Computed values

* spinel CdCr2S4 (Fd-3m), +0.75% biaxial strain parallel to (001): PET-OMat-S (machine-learned potential) lowest optical phonon at the zone centre (negative if imaginary) 86.50 cm⁻¹